DD-PBE0 on HSE06 geometries run on c-Si, tungsten interstitial defect, charge +1, spin 1/2, about C3v symmetry, nucleus: Si with 4 Si at 2.35 to 2.37 Å, 5.93 Å from the atom with the most spin, mean of 3 alike (remark: sensitive to the k-mesh; the isotropic part lacks core polarization) finished: ²⁹Si isotropic hyperfine coupling constant = -6.65 MHz, anisotropic ²⁹Si hyperfine constant b (A∥ = a + 2b) = -1.17 MHz